Computed values

According to r2SCAN+rVV10//rev-vdW-DF2, a layer of adsorbed NH on silicon-terminated Mo3Si (110) (surface cell area 1.35 nm²) (remark: not checked against measurements) has an adlayer formation energy per adsorbate at 0.7/nm², with gaseous NH3 and H2 as reference states of -0.28 eV, an adlayer formation energy per adsorbate at 3.0/nm², with gaseous NH3 and H2 as reference states of -0.39 eV, an adlayer formation energy per adsorbate at 5.9/nm², with gaseous NH3 and H2 as reference states of -0.41 eV and an adlayer formation energy per adsorbate at 8.9/nm², with gaseous NH3 and H2 as reference states of -0.34 eV.

According to optB88-vdW//rev-vdW-DF2, an adlayer of Cp on Si-terminated hexagonal MoSi2(10-11) (surface cell area 1.78 nm²) (remark: not checked against measurements; the surface itself rearranges) has an adlayer formation energy per adsorbate at 2.2/nm², with gaseous CH4 and H2 as reference states of 5.46 eV, an adlayer formation energy per adsorbate at 2.8/nm², with gaseous CH4 and H2 as reference states of 5.52 eV, an adlayer formation energy per adsorbate at 3.4/nm², with gaseous CH4 and H2 as reference states of 5.52 eV, an adlayer formation energy per adsorbate at 3.9/nm², with gaseous CH4 and H2 as reference states of 5.59 eV, an adlayer formation energy per adsorbate at 4.5/nm², with gaseous CH4 and H2 as reference states of 5.68 eV and an adlayer formation energy per adsorbate at 5.6/nm², with gaseous CH4 and H2 as reference states of 6.12 eV.

According to r2SCAN+rVV10//rev-vdW-DF2, an adlayer of atomic Si on Mo(110) (1.12 nm² cell) has an adlayer formation energy per adsorbate at 0.9/nm², with gaseous SiH4 and H2 as reference states of -1.19 eV, an adlayer formation energy per adsorbate at 2.7/nm², with gaseous SiH4 and H2 as reference states of -1.27 eV, an adlayer formation energy per adsorbate at 5.3/nm², with gaseous SiH4 and H2 as reference states of -1.19 eV, an adlayer formation energy per adsorbate at 8.0/nm², with gaseous SiH4 and H2 as reference states of -1.08 eV, an adlayer formation energy per adsorbate at 10.7/nm², with gaseous SiH4 and H2 as reference states of -1.03 eV and an adlayer formation energy per adsorbate at 14.3/nm², with gaseous SiH4 and H2 as reference states of -0.95 eV.

According to r2SCAN+rVV10//rev-vdW-DF2, adsorbed SiF on Si-terminated IrSi(011), with lattice axes ordered b < a < c (surface cell area 1.57 nm²) (remark: not checked against measurements) has an average formation energy per adsorbate at a coverage of 0.6 nm⁻², relative to gas-phase HF, SiH4 and H2 of -2.27 eV, an average formation energy per adsorbate at a coverage of 2.5 nm⁻², relative to gas-phase HF, SiH4 and H2 of -2.62 eV, an average formation energy per adsorbate at a coverage of 5.1 nm⁻², relative to gas-phase HF, SiH4 and H2 of -2.49 eV, an average formation energy per adsorbate at a coverage of 5.7 nm⁻², relative to gas-phase HF, SiH4 and H2 of -2.38 eV, an average formation energy per adsorbate at a coverage of 6.4 nm⁻², relative to gas-phase HF, SiH4 and H2 of -2.25 eV and an average formation energy per adsorbate at a coverage of 7.6 nm⁻², relative to gas-phase HF, SiH4 and H2 of -2.08 eV.

According to r2SCAN+rVV10//rev-vdW-DF2, an adlayer of dmap on Si-terminated NiSi2(111) (1.54 nm² cell, dmap: 1-dimethylamino-2-propoxide) (remark: not checked against measurements) has a ⟨ΔE_f⟩ per adsorbate at 0.7 nm⁻² vs. CH4(g), H2O(g), NH3(g), H2(g) of 2.96 eV, a ⟨ΔE_f⟩ per adsorbate at 1.3 nm⁻² vs. CH4(g), H2O(g), NH3(g), H2(g) of 2.97 eV, a ⟨ΔE_f⟩ per adsorbate at 2.0 nm⁻² vs. CH4(g), H2O(g), NH3(g), H2(g) of 2.97 eV, a ⟨ΔE_f⟩ per adsorbate at 2.6 nm⁻² vs. CH4(g), H2O(g), NH3(g), H2(g) of 3.20 eV, a ⟨ΔE_f⟩ per adsorbate at 3.3 nm⁻² vs. CH4(g), H2O(g), NH3(g), H2(g) of 3.36 eV and a ⟨ΔE_f⟩ per adsorbate at 3.9 nm⁻² vs. CH4(g), H2O(g), NH3(g), H2(g) of 3.70 eV.

At the r2SCAN+rVV10//rev-vdW-DF2 level, an adlayer of CH3O on Si-terminated C49-TiSi2(021) (axes a < c < b) (1.36 nm² cell) (remark: not checked against measurements) shows an average formation energy per adsorbate at a coverage of 0.7 nm⁻², relative to gas-phase CH4, H2O and H2 of -0.39 eV, an average formation energy per adsorbate at a coverage of 3.7 nm⁻², relative to gas-phase CH4, H2O and H2 of -0.20 eV, an average formation energy per adsorbate at a coverage of 5.2 nm⁻², relative to gas-phase CH4, H2O and H2 of -0.09 eV and an average formation energy per adsorbate at a coverage of 7.4 nm⁻², relative to gas-phase CH4, H2O and H2 of 0.02 eV.

At the optB88-vdW//rev-vdW-DF2 level, SiH adsorbed on Ru(10-11) (surface cell area 0.93 nm²) shows an adlayer formation energy per adsorbate at 1.1/nm², with gaseous SiH4 and H2 as reference states of -2.24 eV, an adlayer formation energy per adsorbate at 4.3/nm², with gaseous SiH4 and H2 as reference states of -2.18 eV, an adlayer formation energy per adsorbate at 7.6/nm², with gaseous SiH4 and H2 as reference states of -2.06 eV, an adlayer formation energy per adsorbate at 8.6/nm², with gaseous SiH4 and H2 as reference states of -1.95 eV, an adlayer formation energy per adsorbate at 9.7/nm², with gaseous SiH4 and H2 as reference states of -1.90 eV and an adlayer formation energy per adsorbate at 11.9/nm², with gaseous SiH4 and H2 as reference states of -1.70 eV.

According to RPBE//rev-vdW-DF2, an adlayer of NH on Al/Rh-terminated RhAl(110) (1.01 nm² cell) (remark: not checked against measurements; the surface itself rearranges; may be far too high, as forms that rebuild the surface were set aside) has an adlayer formation energy per adsorbate at 13.8/nm², with gaseous NH3 and H2 as reference states of 0.99 eV.